At the r2SCAN on r2SCAN+rVV10 geometries level, the adsorbed product of the step C-H* + ZnEt2 → C-ZnEt* + C2H6 on diamond(111):H with one H bonded to every top-layer C (coverage 1.14 per nm²) (remark: the product may have lower forms) shows a shift of the vacuum level by the adsorbate (relative to the adsorbate-free surface) of 0.27 eV.
According to r2SCAN, an H atom (neighbours Zn at 1.65 Å (which has 3 O), In at 1.95 Å (5 O); nearest O at 2.64 and 2.67 Å) at interstitial H (charge -1; as H on metal; nearest metals Zn at 1.7 Å, In at 2.0 Å, Zn at 2.7 Å, In at 2.8 Å and Zn at 2.9 Å) in amorphous oxide of In and Zn in the atomic ratio 1:2 (remark: such values missed their lab check, which had only other elements; a learned potential made the glass; usually not the lowest form at this charge; includes a lasting rearrangement of the glass) has a quadrupole coupling C_Q of ²H of 0.069 MHz and a field-gradient asymmetry η of 0.06.